First-principles data

Formula & Symmetry & Functional & Result \\
\hline
Ti$_{4}$ZnSn & #59 & DFT-r2SCAN & plasma frequency 1.54 eV; rms Fermi velocity 2.03 ×10⁵ m/s; resistivity times mean free path 44.3 ×10⁻¹⁶ Ω m²; lowest plasma frequency 1.13 eV; highest plasma frequency 1.80 eV; resistivity times mean free path along best axis 32.5 ×10⁻¹⁶ Ω m² \\
LaMg3 & Fm-3m & DFT-r2SCAN & plasma frequency 4.13 eV; rms Fermi velocity 6.02 ×10⁵ m/s; resistivity times mean free path 17.5 ×10⁻¹⁶ Ω m² \\
CuZnIn$_{2}$ & #38 & DFT-r2SCAN & plasma frequency 8.75 eV; rms Fermi velocity 13.8 ×10⁵ m/s; resistivity times mean free path 9.10 ×10⁻¹⁶ Ω m²; lowest plasma frequency 7.91 eV; highest plasma frequency 9.49 eV; resistivity times mean free path along best axis 7.80 ×10⁻¹⁶ Ω m² \\
CuTi2S4 & R-3m & DFT-r2SCAN & plasma frequency 1.35 eV; rms Fermi velocity 1.71 ×10⁵ m/s; resistivity times mean free path 49.9 ×10⁻¹⁶ Ω m²; lowest plasma frequency 1.20 eV; highest plasma frequency 1.42 eV; resistivity times mean free path along best axis 46.1 ×10⁻¹⁶ Ω m² \\
Rb$_{3}$Ag$_{2}$PdCl$_{9}$ & #164 & r2SCAN+rVV10 & plasma frequency 1.43 eV; rms Fermi velocity 3.29 ×10⁵ m/s; resistivity times mean free path 82.6 ×10⁻¹⁶ Ω m²; lowest plasma frequency 1.42 eV; highest plasma frequency 1.45 eV; resistivity times mean free path along best axis 78.4 ×10⁻¹⁶ Ω m² \\
LuNi$_{2}$Al$_{3}$ & #191 & DFT-r2SCAN & plasma frequency 4.14 eV; rms Fermi velocity 5.19 ×10⁵ m/s; resistivity times mean free path 16.6 ×10⁻¹⁶ Ω m²; lowest plasma frequency 3.75 eV; highest plasma frequency 4.82 eV; resistivity times mean free path along best axis 13.3 ×10⁻¹⁶ Ω m² \\
Cs$_{2}$TlMnBr$_{6}$ & #225 & r2SCAN+U+rVV10 & plasma frequency 1.50 eV; rms Fermi velocity 4.33 ×10⁵ m/s; resistivity times mean free path 96.0 ×10⁻¹⁶ Ω m² \\
CuNi$_{2}$Fe$_{3}$(PO$_{4}$)$_{6}$ & #146 & r2SCAN+U & plasma frequency 0.54 eV; rms Fermi velocity 0.61 ×10⁵ m/s; resistivity times mean free path 117 ×10⁻¹⁶ Ω m²; lowest plasma frequency 0.41 eV; highest plasma frequency 0.60 eV; resistivity times mean free path along best axis 101 ×10⁻¹⁶ Ω m² \\